Within r2SCAN+rVV10, a single Fe adatom on bare ZrN(100) (remark: the program warned about an electronic state) is found to have a shortest distance to an N atom at the most stable adsorption site of 1.89 Å, an adatom height at the lowest-energy site, relative to the outermost atom of the clean surface of 1.76 Å, a Bader charge at the lowest-energy site of -0.31 e and an abs(m$_{s}$) of the adatom from Hirshfeld partitioning, lowest-energy adsorption site of 3.51 μ_B.